Relaxed structures from a DFT study of CO adsorbed on Si-terminated IrSi(011) (axes b < a < c) precovered with 2.5 Cl per nm²

They can include metastable forms and reference structures, such as a clean host or a free molecule. Learned potentials proposed many of the starting structures, and made any amorphous part.

A slab (CCl4Ir48OSi48), relaxed in rev-vdW-DF2 with the first 48 atoms held:
102
Lattice="13.176 0 0 -5.5698 11.9409 0 0 0 22.5" pbc="T T F"
Si 6.923 2.416 6
Si -0.296 2.818 6
Si 2.237 5.401 6
Si 8.194 5.803 6
Si -2.449 8.386 6
Si 3.507 8.788 6
Si 6.04 11.371 6
Si -1.179 11.774 6
Ir 0.398 0.6 6.788
Ir 4.62 2.107 6.788
Ir 8.888 3.585 6.788
Ir -0.066 5.092 6.788
Ir 4.201 6.571 6.788
Ir 8.423 8.078 6.788
Ir -0.485 9.556 6.788
Ir 3.737 11.063 6.788
Ir 6.696 0.194 7.05
Ir 10.963 1.672 7.05
Ir 2.009 3.179 7.05
Ir 6.277 4.657 7.05
Ir -2.677 6.164 7.05
Ir 1.59 7.643 7.05
Ir 5.812 9.15 7.05
Ir -3.096 10.628 7.05
Si 2.703 0.961 7.837
Si 8.66 1.364 7.837
Si 11.193 3.947 7.837
Si 3.973 4.349 7.837
Si 6.506 6.932 7.837
Si -0.713 7.334 7.837
Si 1.82 9.917 7.837
Si 7.777 10.319 7.837
Si 12.434 0.724 8.916
Si 5.215 1.126 8.916
Si 7.747 3.709 8.916
Si 0.528 4.111 8.916
Si 3.061 6.694 8.916
Si 9.018 7.096 8.916
Si -1.625 9.68 8.916
Si 4.331 10.082 8.916
Ir 10.131 0.415 9.704
Ir 1.222 1.894 9.704
Ir 5.444 3.401 9.704
Ir 9.712 4.879 9.704
Ir 0.758 6.386 9.704
Ir 5.025 7.864 9.704
Ir -3.929 9.371 9.704
Ir 0.339 10.849 9.704
Ir -1.374 2.961 9.879
Ir 2.831 4.486 9.908
Ir 7.114 5.952 9.885
Ir -1.859 7.473 9.902
Ir 2.426 8.941 9.88
Ir 6.633 10.46 9.906
Ir -2.25 11.928 9.886
Ir 7.51 1.481 10.009
Si 3.516 2.269 10.726
Si 9.525 2.65 10.722
Si -1.177 5.252 10.724
Si 4.822 5.634 10.716
Si 7.311 8.242 10.725
Si 0.128 8.62 10.691
Si 2.64 11.21 10.738
Si -4.549 11.599 10.714
Si 0.11 2.123 11.88
Si 6.097 2.507 11.908
Si 8.586 5.108 11.891
Si 1.4 5.448 11.912
Si 3.902 8.115 11.879
Si -3.294 8.47 11.916
Si -0.753 11.113 11.875
Si 5.211 11.462 11.904
Ir 10.991 1.857 12.521
Ir 2.156 3.232 12.537
Ir 6.278 4.841 12.524
Ir -2.533 6.24 12.534
Ir 1.598 7.782 12.465
Ir 5.943 9.229 12.543
Ir -3.076 10.807 12.509
Ir 8.372 2.843 12.746
Ir 3.659 5.83 12.736
Ir -1.017 8.807 12.727
Ir 7.47 11.79 12.744
Ir 4.168 1.362 12.789
Ir -0.511 4.318 12.758
Ir 7.976 7.315 12.76
Ir 3.28 10.325 12.791
Ir 6.788 0.341 12.962
Si 1.834 1.017 13.422
Si 10.33 4.025 13.413
Si 5.638 7.006 13.404
Si 0.982 9.877 13.371
Si 9.19 0.65 13.64
Si 4.378 3.653 13.602
Si -0.3 6.6 13.583
Si 8.192 9.595 13.592
C 6.259 0.592 14.733
Cl 9.567 0.549 15.687
Cl 4.527 3.69 15.677
Cl -0.096 6.58 15.652
Cl 8.415 9.548 15.658
O 5.973 0.701 15.845

A slab (CCl4Ir48OSi48), relaxed in rev-vdW-DF2 with the first 48 atoms held:
102
Lattice="13.176 0 0 -5.5698 11.9409 0 0 0 22.5" pbc="T T F"
Si 6.923 2.416 6
Si -0.296 2.818 6
Si 2.237 5.401 6
Si 8.194 5.803 6
Si -2.449 8.386 6
Si 3.507 8.788 6
Si 6.04 11.371 6
Si -1.179 11.774 6
Ir 0.398 0.6 6.788
Ir 4.62 2.107 6.788
Ir 8.888 3.585 6.788
Ir -0.066 5.092 6.788
Ir 4.201 6.571 6.788
Ir 8.423 8.078 6.788
Ir -0.485 9.556 6.788
Ir 3.737 11.063 6.788
Ir 6.696 0.194 7.05
Ir 10.963 1.672 7.05
Ir 2.009 3.179 7.05
Ir 6.277 4.657 7.05
Ir -2.677 6.164 7.05
Ir 1.59 7.643 7.05
Ir 5.812 9.15 7.05
Ir -3.096 10.628 7.05
Si 2.703 0.961 7.837
Si 8.66 1.364 7.837
Si 11.193 3.947 7.837
Si 3.973 4.349 7.837
Si 6.506 6.932 7.837
Si -0.713 7.334 7.837
Si 1.82 9.917 7.837
Si 7.777 10.319 7.837
Si 12.434 0.724 8.916
Si 5.215 1.126 8.916
Si 7.747 3.709 8.916
Si 0.528 4.111 8.916
Si 3.061 6.694 8.916
Si 9.018 7.096 8.916
Si -1.625 9.68 8.916
Si 4.331 10.082 8.916
Ir 10.131 0.415 9.704
Ir 1.222 1.894 9.704
Ir 5.444 3.401 9.704
Ir 9.712 4.879 9.704
Ir 0.758 6.386 9.704
Ir 5.025 7.864 9.704
Ir -3.929 9.371 9.704
Ir 0.339 10.849 9.704
Ir 7.51 1.498 9.903
Ir -1.38 2.962 9.876
Ir 2.828 4.49 9.904
Ir 7.119 5.971 9.907
Ir 2.429 8.93 9.88
Ir 6.635 10.457 9.912
Ir -2.259 11.921 9.887
Ir -1.86 7.457 9.961
Si 3.506 2.274 10.722
Si 9.495 2.646 10.688
Si -1.159 5.239 10.708
Si 4.819 5.625 10.716
Si 7.335 8.236 10.722
Si 0.143 8.616 10.716
Si 2.627 11.22 10.721
Si -4.548 11.605 10.713
Si 8.569 5.1 11.839
Si 0.083 2.141 11.88
Si 6.067 2.48 11.913
Si 1.385 5.48 11.918
Si 3.901 8.072 11.885
Si -3.294 8.483 11.892
Si -0.8 11.071 11.89
Si 5.201 11.394 11.906
Ir 6.833 0.241 12.533
Ir 10.95 1.806 12.458
Ir 2.127 3.248 12.537
Ir 6.278 4.821 12.516
Ir 1.592 7.812 12.523
Ir 5.996 9.146 12.511
Ir -3.109 10.807 12.535
Ir 8.333 2.811 12.721
Ir 3.652 5.806 12.745
Ir -1.037 8.793 12.73
Ir 3.297 10.264 12.744
Ir 7.447 11.799 12.719
Ir 4.162 1.333 12.752
Ir -0.553 4.349 12.766
Ir -2.645 6.242 12.796
Ir 8.003 7.325 12.973
Si 1.821 1.033 13.407
Si 10.32 3.91 13.382
Si 5.625 6.957 13.439
Si 0.944 9.971 13.403
Si 9.068 0.607 13.577
Si 4.37 3.606 13.598
Si -0.278 6.61 13.621
Si 8.178 9.666 13.648
C 9.44 6.711 14.394
Cl 9.28 0.582 15.644
O 9.391 6.693 15.567
Cl 4.581 3.564 15.664
Cl 0.012 6.544 15.677
Cl 8.251 9.82 15.718

A slab (CCl4Ir48OSi48), relaxed in rev-vdW-DF2 with the first 48 atoms held:
102
Lattice="13.176 0 0 -5.5698 11.9409 0 0 0 22.5" pbc="T T F"
Si 6.923 2.416 6
Si -0.296 2.818 6
Si 2.237 5.401 6
Si 8.194 5.803 6
Si -2.449 8.386 6
Si 3.507 8.788 6
Si 6.04 11.371 6
Si -1.179 11.774 6
Ir 0.398 0.6 6.788
Ir 4.62 2.107 6.788
Ir 8.888 3.585 6.788
Ir -0.066 5.092 6.788
Ir 4.201 6.571 6.788
Ir 8.423 8.078 6.788
Ir -0.485 9.556 6.788
Ir 3.737 11.063 6.788
Ir 6.696 0.194 7.05
Ir 10.963 1.672 7.05
Ir 2.009 3.179 7.05
Ir 6.277 4.657 7.05
Ir -2.677 6.164 7.05
Ir 1.59 7.643 7.05
Ir 5.812 9.15 7.05
Ir -3.096 10.628 7.05
Si 2.703 0.961 7.837
Si 8.66 1.364 7.837
Si 11.193 3.947 7.837
Si 3.973 4.349 7.837
Si 6.506 6.932 7.837
Si -0.713 7.334 7.837
Si 1.82 9.917 7.837
Si 7.777 10.319 7.837
Si 12.434 0.724 8.916
Si 5.215 1.126 8.916
Si 7.747 3.709 8.916
Si 0.528 4.111 8.916
Si 3.061 6.694 8.916
Si 9.018 7.096 8.916
Si -1.625 9.68 8.916
Si 4.331 10.082 8.916
Ir 10.131 0.415 9.704
Ir 1.222 1.894 9.704
Ir 5.444 3.401 9.704
Ir 9.712 4.879 9.704
Ir 0.758 6.386 9.704
Ir 5.025 7.864 9.704
Ir -3.929 9.371 9.704
Ir 0.339 10.849 9.704
Ir 7.518 1.501 9.906
Ir -1.374 2.971 9.879
Ir 2.827 4.488 9.882
Ir 7.121 5.962 9.908
Ir 2.431 8.931 9.877
Ir 6.633 10.457 9.885
Ir -2.26 11.927 9.909
Ir -1.86 7.447 10.003
Si 3.501 2.275 10.717
Si 9.511 2.646 10.697
Si -1.158 5.235 10.738
Si 4.816 5.634 10.723
Si 7.31 8.246 10.715
Si 0.16 8.615 10.726
Si 2.635 11.217 10.723
Si -4.557 11.611 10.732
Si 0.136 2.125 11.916
Si 6.114 2.476 11.886
Si 8.617 5.127 11.876
Si 1.416 5.508 11.903
Si 3.953 8.075 11.912
Si -3.234 8.461 11.878
Si -0.789 11.069 11.895
Si 5.217 11.438 11.914
Ir 6.848 0.262 12.528
Ir 10.985 1.825 12.484
Ir 2.155 3.286 12.516
Ir 6.283 4.819 12.534
Ir 1.634 7.835 12.534
Ir 5.977 9.227 12.52
Ir -3.102 10.795 12.559
Ir 8.369 2.835 12.735
Ir 4.158 1.321 12.755
Ir -0.513 4.351 12.788
Ir 3.684 5.849 12.754
Ir 7.955 7.296 12.773
Ir -0.981 8.814 12.756
Ir 3.309 10.281 12.753
Ir 7.482 11.829 12.754
Ir -2.58 6.317 12.96
Si 4.389 3.612 13.401
Si 10.364 3.923 13.377
Si 8.187 9.597 13.409
Si 0.977 9.998 13.412
Si 9.082 0.622 13.584
Si 1.851 1.046 13.593
Si -0.171 6.613 13.641
Si 5.651 6.995 13.595
C -3.115 6.685 14.708
Cl 9.289 0.596 15.653
Cl 1.699 1.23 15.66
Cl 0.2 6.511 15.689
Cl 5.533 7.16 15.666
O 9.773 6.902 15.805

A slab (CCl4Ir48OSi48), relaxed in rev-vdW-DF2 with the first 48 atoms held:
102
Lattice="13.176 0 0 -5.5698 11.9409 0 0 0 22.5" pbc="T T F"
Si 6.923 2.416 6
Si -0.296 2.818 6
Si 2.237 5.401 6
Si 8.194 5.803 6
Si -2.449 8.386 6
Si 3.507 8.788 6
Si 6.04 11.371 6
Si -1.179 11.774 6
Ir 0.398 0.6 6.788
Ir 4.62 2.107 6.788
Ir 8.888 3.585 6.788
Ir -0.066 5.092 6.788
Ir 4.201 6.571 6.788
Ir 8.423 8.078 6.788
Ir -0.485 9.556 6.788
Ir 3.737 11.063 6.788
Ir 6.696 0.194 7.05
Ir 10.963 1.672 7.05
Ir 2.009 3.179 7.05
Ir 6.277 4.657 7.05
Ir -2.677 6.164 7.05
Ir 1.59 7.643 7.05
Ir 5.812 9.15 7.05
Ir -3.096 10.628 7.05
Si 2.703 0.961 7.837
Si 8.66 1.364 7.837
Si 11.193 3.947 7.837
Si 3.973 4.349 7.837
Si 6.506 6.932 7.837
Si -0.713 7.334 7.837
Si 1.82 9.917 7.837
Si 7.777 10.319 7.837
Si 12.434 0.724 8.916
Si 5.215 1.126 8.916
Si 7.747 3.709 8.916
Si 0.528 4.111 8.916
Si 3.061 6.694 8.916
Si 9.018 7.096 8.916
Si -1.625 9.68 8.916
Si 4.331 10.082 8.916
Ir 10.131 0.415 9.704
Ir 1.222 1.894 9.704
Ir 5.444 3.401 9.704
Ir 9.712 4.879 9.704
Ir 0.758 6.386 9.704
Ir 5.025 7.864 9.704
Ir -3.929 9.371 9.704
Ir 0.339 10.849 9.704
Ir 7.513 1.501 9.89
Ir -1.376 2.972 9.886
Ir 2.827 4.489 9.901
Ir 7.118 5.957 9.888
Ir -1.841 7.483 9.943
Ir 2.424 8.928 9.882
Ir 6.639 10.461 9.905
Ir -2.258 11.922 9.886
Si 3.515 2.268 10.715
Si 9.499 2.651 10.71
Si 4.821 5.627 10.706
Si 7.314 8.232 10.723
Si 0.127 8.636 10.739
Si 2.617 11.224 10.711
Si -4.558 11.615 10.72
Si -1.196 5.257 10.761
Si 0.1 2.131 11.877
Si 6.093 2.477 11.913
Si 8.619 5.108 11.891
Si 1.391 5.475 11.905
Si 3.874 8.072 11.871
Si -3.239 8.405 11.862
Si -0.754 11.003 11.929
Si 5.214 11.456 11.922
Ir 6.847 0.238 12.518
Ir 10.965 1.851 12.506
Ir 2.173 3.243 12.532
Ir 6.284 4.823 12.501
Ir 1.55 7.837 12.498
Ir 5.937 9.207 12.534
Ir -3.103 10.775 12.516
Ir -2.533 6.204 12.642
Ir 4.191 1.294 12.728
Ir 8.344 2.829 12.739
Ir 3.65 5.813 12.732
Ir 3.296 10.269 12.718
Ir -0.496 4.31 12.773
Ir 7.986 7.297 12.79
Ir 7.471 11.824 12.777
Ir -1.059 8.769 13.02
Si 1.864 1.039 13.392
Si 10.325 3.981 13.435
Si 5.63 6.974 13.386
Si 8.181 9.584 13.356
Si 9.06 0.618 13.58
Si 4.393 3.596 13.576
Si 1.055 9.975 13.643
Si -0.216 6.554 13.67
C -1.835 8.957 14.735
Cl 9.358 0.61 15.635
Cl 4.61 3.536 15.642
Cl 0.145 6.291 15.702
Cl 1.081 10.129 15.714
O -2.26 9.082 15.799

A slab (CCl4Ir48OSi48), relaxed in rev-vdW-DF2 with the first 48 atoms held:
102
Lattice="13.176 0 0 -5.5698 11.9409 0 0 0 22.5" pbc="T T F"
Si 6.923 2.416 6
Si -0.296 2.818 6
Si 2.237 5.401 6
Si 8.194 5.803 6
Si -2.449 8.386 6
Si 3.507 8.788 6
Si 6.04 11.371 6
Si -1.179 11.774 6
Ir 0.398 0.6 6.788
Ir 4.62 2.107 6.788
Ir 8.888 3.585 6.788
Ir -0.066 5.092 6.788
Ir 4.201 6.571 6.788
Ir 8.423 8.078 6.788
Ir -0.485 9.556 6.788
Ir 3.737 11.063 6.788
Ir 6.696 0.194 7.05
Ir 10.963 1.672 7.05
Ir 2.009 3.179 7.05
Ir 6.277 4.657 7.05
Ir -2.677 6.164 7.05
Ir 1.59 7.643 7.05
Ir 5.812 9.15 7.05
Ir -3.096 10.628 7.05
Si 2.703 0.961 7.837
Si 8.66 1.364 7.837
Si 11.193 3.947 7.837
Si 3.973 4.349 7.837
Si 6.506 6.932 7.837
Si -0.713 7.334 7.837
Si 1.82 9.917 7.837
Si 7.777 10.319 7.837
Si 12.434 0.724 8.916
Si 5.215 1.126 8.916
Si 7.747 3.709 8.916
Si 0.528 4.111 8.916
Si 3.061 6.694 8.916
Si 9.018 7.096 8.916
Si -1.625 9.68 8.916
Si 4.331 10.082 8.916
Ir 10.131 0.415 9.704
Ir 1.222 1.894 9.704
Ir 5.444 3.401 9.704
Ir 9.712 4.879 9.704
Ir 0.758 6.386 9.704
Ir 5.025 7.864 9.704
Ir -3.929 9.371 9.704
Ir 0.339 10.849 9.704
Ir 7.513 1.499 9.906
Ir -1.376 2.964 9.873
Ir 2.834 4.496 9.889
Ir 7.114 5.972 9.927
Ir 2.428 8.932 9.885
Ir 6.631 10.454 9.902
Ir -2.258 11.922 9.892
Ir -1.857 7.46 9.961
Si 3.501 2.276 10.709
Si 9.5 2.645 10.693
Si -1.154 5.24 10.708
Si 4.815 5.626 10.745
Si 7.337 8.24 10.719
Si 0.149 8.613 10.722
Si 2.628 11.22 10.726
Si -4.548 11.603 10.718
Si 8.559 5.103 11.843
Si 0.122 2.124 11.916
Si 6.101 2.473 11.885
Si 1.4 5.512 11.918
Si 3.91 8.088 11.884
Si -3.288 8.498 11.893
Si -0.796 11.072 11.887
Si 5.21 11.403 11.905
Ir 6.835 0.248 12.541
Ir 10.968 1.814 12.456
Ir 2.14 3.286 12.501
Ir 6.014 9.165 12.51
Ir -3.11 10.823 12.54
Ir 6.277 4.811 12.591
Ir 1.601 7.833 12.553
Ir 4.143 1.318 12.747
Ir 8.351 2.818 12.735
Ir -1.034 8.803 12.732
Ir 7.46 11.809 12.712
Ir -0.534 4.345 12.759
Ir 3.668 5.854 12.796
Ir -2.632 6.248 12.768
Ir 3.304 10.277 12.752
Ir 8.017 7.328 12.968
Si 4.362 3.592 13.402
Si 10.342 3.923 13.366
Si 5.646 6.997 13.444
Si 0.947 9.984 13.413
Si 9.084 0.614 13.579
Si 1.831 1.038 13.589
Si -0.276 6.611 13.62
Si 8.19 9.682 13.657
C 9.45 6.701 14.378
Cl 9.316 0.579 15.644
Cl 1.665 1.321 15.639
O 9.412 6.665 15.551
Cl -0.016 6.54 15.68
Cl 8.217 9.762 15.727

A slab (Cl4Ir48Si48), relaxed in rev-vdW-DF2 with the first 48 atoms held:
100
Lattice="13.176 0 0 -5.5698 11.9409 0 0 0 22.5" pbc="T T F"
Si 6.923 2.416 6
Si -0.296 2.818 6
Si 2.237 5.401 6
Si 8.194 5.803 6
Si -2.449 8.386 6
Si 3.507 8.788 6
Si 6.04 11.371 6
Si -1.179 11.774 6
Ir 0.398 0.6 6.788
Ir 4.62 2.107 6.788
Ir 8.888 3.585 6.788
Ir -0.066 5.092 6.788
Ir 4.201 6.571 6.788
Ir 8.423 8.078 6.788
Ir -0.485 9.556 6.788
Ir 3.737 11.063 6.788
Ir 6.696 0.194 7.05
Ir 10.963 1.672 7.05
Ir 2.009 3.179 7.05
Ir 6.277 4.657 7.05
Ir -2.677 6.164 7.05
Ir 1.59 7.643 7.05
Ir 5.812 9.15 7.05
Ir -3.096 10.628 7.05
Si 2.703 0.961 7.837
Si 8.66 1.364 7.837
Si 11.193 3.947 7.837
Si 3.973 4.349 7.837
Si 6.506 6.932 7.837
Si -0.713 7.334 7.837
Si 1.82 9.917 7.837
Si 7.777 10.319 7.837
Si 12.434 0.724 8.916
Si 5.215 1.126 8.916
Si 7.747 3.709 8.916
Si 0.528 4.111 8.916
Si 3.061 6.694 8.916
Si 9.018 7.096 8.916
Si -1.625 9.68 8.916
Si 4.331 10.082 8.916
Ir 10.131 0.415 9.704
Ir 1.222 1.894 9.704
Ir 5.444 3.401 9.704
Ir 9.712 4.879 9.704
Ir 0.758 6.386 9.704
Ir 5.025 7.864 9.704
Ir -3.929 9.371 9.704
Ir 0.339 10.849 9.704
Ir 7.516 1.503 9.904
Ir -1.376 2.966 9.883
Ir 2.829 4.488 9.903
Ir 7.114 5.95 9.883
Ir -1.857 7.474 9.903
Ir 2.427 8.936 9.883
Ir 6.632 10.458 9.903
Ir -2.259 11.921 9.883
Si 3.511 2.269 10.729
Si 9.502 2.646 10.717
Si -1.175 5.254 10.728
Si 4.816 5.632 10.716
Si 7.313 8.239 10.728
Si 0.13 8.617 10.717
Si 2.627 11.225 10.729
Si -4.557 11.603 10.717
Si 0.101 2.131 11.887
Si 6.09 2.497 11.919
Si 8.59 5.115 11.887
Si 1.404 5.483 11.919
Si 3.904 8.101 11.887
Si -3.284 8.469 11.918
Si -0.782 11.087 11.887
Si 5.207 11.453 11.919
Ir 6.844 0.265 12.548
Ir 10.966 1.852 12.513
Ir 2.158 3.25 12.547
Ir 6.279 4.838 12.514
Ir -2.529 6.235 12.545
Ir 1.592 7.823 12.514
Ir 5.961 9.22 12.546
Ir -3.093 10.809 12.514
Ir 8.35 2.846 12.75
Ir 3.663 5.831 12.749
Ir -1.024 8.816 12.749
Ir 7.466 11.802 12.75
Ir 4.184 1.342 12.763
Ir -0.502 4.327 12.762
Ir 7.988 7.312 12.762
Ir 3.301 10.297 12.763
Si 1.845 1.028 13.409
Si 10.335 4.013 13.408
Si 5.649 6.999 13.408
Si 0.962 9.984 13.41
Si 9.077 0.641 13.597
Si 4.389 3.626 13.597
Si -0.298 6.611 13.597
Si 8.192 9.597 13.597
Cl 9.288 0.587 15.665
Cl 4.599 3.574 15.665
Cl -0.09 6.559 15.665
Cl 8.405 9.541 15.664
